Simulation summary

gas-phase dissociation MoCl3(OtBu)⁺ → MoCl2(OtBu) + Cl⁺ by ωB97M-V//ωB97X-D3(BJ) (remark: not checked against measurements) -> dissociation energy at 0 K 8.45 eV
α-cristobalite SiO2(101) with 4.9 NH2 per nm², band of the rock of NH2 bonded to Si (mixed with the Si-N stretch of NH2 bonded to Si; motion of the slab's own bonds; 8 modes per cell) at the reacting site before the step N-H* + HfCl4 → N-HfCl3* + HCl, 1.6 nm² cell by r2SCAN+rVV10 (remark: one of several forms of this termination) -> proportion of the band due to the named motion 70 %
amorphous oxide with a metal composition of In:Ga:Zn = 3:1:2, In atom (bonded to 6 O; 3.23 Å from the defect) at an O vacancy (charge +2; the missing O was bonded to 1 In and 2 Zn; nearest metals Zn at 2.2 Å, In at 2.6 Å, Zn at 2.9 Å, Zn at 3.2 Å and In at 3.2 Å) by r2SCAN (remark: such values missed their lab check, which had only other elements; a learned potential made the glass) -> quadrupole coupling constant C_Q of ¹¹⁵In 229 MHz, η_Q 0.63
Ir(CH2CHCH2)2(CH2CHCH) adsorbate on IrSi(011) with Si termination, indexed with axes b < a < c by optB88-vdW//rev-vdW-DF2 (remark: the same calculation in rev-vdW-DF2 missed its lab check) -> formation energy relative to Ir(s), CH4(g) and H2(g) 7.87 eV
interstitial In in amorphous Al2O3, net charge +1, Fermi energy at midgap, cell average over ground-state sites by HSE06 on r2SCAN geometries (remark: not checked against measurements; a learned potential made the glass) -> insertion energy relative to an isolated In atom -1.01 eV
Br_ads on C54-TiSi2(111) with Si termination and a preadsorbed Si areal density of 18.4 nm⁻², periodic surface cell of 1.36 square nanometres by rev-vdW-DF2 (remark: the surface itself rearranges; the layer rearranges into a lower form than its reference; an adsorbed state may be short-lived; the layer is metastable) -> nearest surface Si distance from adsorbate Br 2.27 Å
2H-WS2 (space group P63/mmc), N on S's site next to a vacancy of S, 2H polytype, at the measured lattice, charge -1, atom: W with 1 N at 1.99 Å and 4 S at 2.39 to 2.41 Å, 2.0 Å from the defect by r2SCAN ΔSCF (remark: such values missed their lab check, which had only other elements) -> W 4f binding energy shift with respect to the pristine bulk -0.49 eV, initial-state term of ΔE_B(W 4f) (defective minus perfect crystal) -0.47 eV, final-state relaxation contribution to the W 4f BE shift from the perfect-lattice value -0.02 eV
an isolated pair of neutral Mg and S atoms, lowest electronic state found, relative to the separate atoms by scalar-relativistic r2SCAN (remark: not checked against measurements) -> E_int at R = 0.9 Å 72.77 eV, E_int at R = 1 Å 49.35 eV, E_int at R = 1.1 Å 34.14 eV, E_int at R = 1.2 Å 23.54 eV, E_int at R = 1.3 Å 15.72 eV, E_int at R = 1.4 Å 9.839 eV
gas-phase dissociative ionization e⁻ + RhMeCl → RhCl⁺ + CH3 + 2 e⁻ by B2GP-PLYP-D3(BJ)//ωB97X-D3(BJ) (remark: not checked against measurements) -> 0 K thermochemical limit for the reaction 11.19 eV
the aqueous cleavage of the Si-N bond of Si(NH2)3-NHSiH3 (a cluster model of silicon nitride) by HF, 3 further explicit waters, etchant at 1 mol/L, associative path by r2SCAN-D4/SMD//B3LYP-D4 (remark: this method missed its lab check; the change with temperature is unreliable; probably overstates the barrier, as another protonated group would leave first; ωB97M-V's Si-N barriers are far below those from measured etch rates) -> lg(k/s⁻¹) per bond from Eyring theory at 80 °C and c(etchant) = 1 mol/L 5.0
the gas-phase dissociative ionization e⁻ + SiBrI2 → SiI2 + Br⁺ + 2 e⁻ by ωB97M-V//ωB97X-D3(BJ) (remark: not checked against measurements) -> 0 K thermochemical limit for the reaction 13.83 eV
reaction NiCp(NO)* → Ni(cyclo[CCHCHCHCH])(NO)* + H* on Ni(111) by harmonic transition-state theory on r2SCAN+rVV10//rev-vdW-DF2 (remark: the same calculation in rev-vdW-DF2 missed its lab check on barriers; a ligand is bound by another atom than usual) -> log₁₀(k_−1/s⁻¹), reverse step, per site with θ = 1 for each reacting adsorbate, T = 300 °C 2.1
aqueous HO2⁻ oxidation of the Si–Ge bond in SiGe below its native oxide (modeled by the cluster Si(OSiH3)3-GeH3), with 3 extra water molecules treated explicitly, 1 mol L⁻¹ etchant, oxidation via a multistep mechanism by ωB97M-V/SMD//B3LYP-D4 (remark: this method missed its lab check) -> reactant complex (RC) electronic energy relative to infinitely separated reactants -30.3 kJ mol⁻¹, E_elec rel. to isolated reactants (INT, adduct) -84.6 kJ mol⁻¹, electronic energy of the second transition state relative to the separated reactants (Ge-O forms, Si-Ge breaks, O-O breaks and H transfer) -37.2 kJ/mol, ΔE_el(separated reactants → product complex) -542.2 kJ mol⁻¹
tBuNH2 adsorbed on hydroxylated monoclinic HfO2(-111), with 2.3 terminal OH and 2.3 bridging OH per nm², coverage 0.76 per nm², intact by ωB97M-V//r2SCAN+rVV10 (remark: not checked against measurements) -> E_slab+ads − E_slab − E_ads,free -1.66 eV
Zn/Mo co-substituted wurtzite GaN with cation-site fractions of 12.5% Zn and 4.17% Mo, σ = 0, Ga40Zn6Mo2N48 SQS (one configuration), lowest path found for P reversal of 48 f.u., no constraint on the path by HSE06 on r2SCAN+rVV10 geometries (remark: not checked against measurements) -> ferroelectric switching barrier 92.8 meV per formula unit
F-atom loss on electron ionization of gaseous SiF3(OSiH3) (products: SiF2(OSiH3)⁺ + F + 2 e⁻) by PBE0-D3(BJ)//ωB97X-D3(BJ) (remark: not checked against measurements) -> 0 K thermochemical limit for the reaction 14.75 eV
F occupying the oxygen site in amorphous 3:1:1 In-Ga-Zn oxide, O position with first-shell In at 2.06, 2.06, 2.17 Å in the undefected host, E_F at the CB minimum, (1/2)F2 and (1/2)O2 as energy references by DD-PBE0 (remark: a learned potential made the glass; not checked against measurements; one site in one model) -> formation energy in charge state +1 -1.05 eV, formation energy in charge state -1 -0.90 eV
third intermediate in the aqueous cleavage of the Si-O bond of SiF3-OSiH3 (a cluster model of SiO2) by HF with HCl, 3 further explicit waters, etchant at 1 mol/L, its parts already together, associative path; at this point: adduct by B3LYP-D4/C-PCM -> Si–O(leaving group) distance 1.896 Å
non-polar Pbcn phase of Hf0.5Zr0.5O2 with 6.25% of the cations replaced by Sc and 1.56% of the O sites vacant for charge compensation, coherent with the (001) plane of the polar phase at -3% biaxial strain, in its own most stable orientation, one SQS supercell (Hf15Zr15Sc2O63) by r2SCAN+rVV10 -> effective coordination number (ECN) of O 2.9, average bond distance of O to its bonded neighbors 2.070 Å
AlMe3 adsorbed on GaN(10-10), with one OH on each top Ga and one H on each top N, 1.01 intact molecules per nm² by r2SCAN+rVV10 -> surface distortion energy 0.34 eV, ΔE_def of the adsorbate 0.37 eV, adsorbate-surface interaction energy E_int at the adsorbed geometry -2.26 eV, nonlocal dispersion component of E_ads -0.37 eV
reaction 1/2 [RuCl2(CO)3]2(g) + H2(g) → Ru(s) + 3 CO(g) + 2 HCl(g) by optB88-vdW//rev-vdW-DF2 (remark: this method missed its lab check, putting depositions too far uphill) -> E_elec(products) − E_elec(reactants) 3.27 eV, ΔG at 200 °C with each gas at 1 bar 0.58 eV, ΔG at 300 °C with each gas at 1 bar 0.06 eV, ΔG at 400 °C with each gas at 1 bar -0.44 eV
the gas-phase ion-pair formation e⁻ + Ir(CO)(PMe3) → Ir(CO)⁻ + PMe3⁺ + e⁻ by r2SCAN-D4//ωB97X-D3(BJ) (remark: not checked against measurements; includes a large, rough spin-orbit shift) -> 0 K thermochemical limit for the reaction 8.65 eV
gas-phase dissociation ZnH(SiMe3)⁺ → ZnH⁺ + SiMe3 by ωB97M-V//ωB97X-D3(BJ) (remark: not checked against measurements) -> dissociation energy at 0 K 2.76 eV
an isolated pair of neutral Tc and Hg atoms, lowest electronic state found by scalar-relativistic r2SCAN -> relative energy E_rel of the second-lowest vs. the lowest electronic configuration found at 0.9 Å 0.28 eV, relative energy E_rel of the second-lowest vs. the lowest electronic configuration found at 1 Å 0.50 eV, relative energy E_rel of the second-lowest vs. the lowest electronic configuration found at 1.1 Å 0.73 eV, relative energy E_rel of the second-lowest vs. the lowest electronic configuration found at 1.2 Å 0.84 eV, relative energy E_rel of the second-lowest vs. the lowest electronic configuration found at 1.3 Å 0.70 eV, relative energy E_rel of the second-lowest vs. the lowest electronic configuration found at 1.4 Å 0.48 eV